Simulation summary

monoclinic Ta₂MoN in P2₁/c; r2SCAN; mass density: 14.04 g/cc; E_hull (compound itself excluded from the hull): 74 meV/atom; atomization energy per atom: 7.30 eV atom⁻¹; electronic DOS g(EF): 0.43 per eV per atom
monoclinic PtOF₂ in Cc; r²SCAN+rVV10; mass density: 9.02 g/cc; E_hull (compound itself excluded from the hull): 107 meV/atom; atomization energy per atom: 3.74 eV atom⁻¹